monoclinic K$_4$Pd$_2$SO$_5$ (#8) by HSE06 -> O–neighbour distance averaged over the 2 closest atoms 2.102 angstrom, S–neighbour distance averaged over the 2 closest atoms 2.321 angstrom
monoclinic Si$_2$Se$_3$O (#5) by r2SCAN -> O–neighbour distance averaged over the 2 closest atoms 1.647 angstrom, Se–neighbour distance averaged over the 2 closest atoms 2.279 angstrom
monoclinic PtSiO$_3$ (#12) by r2SCAN+rVV10 -> O–neighbour distance averaged over the 2 closest atoms 1.783 angstrom
monoclinic SrTa$_2$S$_4$O$_2$ (#5) by r2SCAN -> O–neighbour distance averaged over the 2 closest atoms 1.975 angstrom, S–neighbour distance averaged over the 2 closest atoms 2.448 angstrom
Si2SeO3 (C2) by r2SCAN -> O–neighbour distance averaged over the 2 closest atoms 1.622 angstrom, Se–neighbour distance averaged over the 2 closest atoms 2.252 angstrom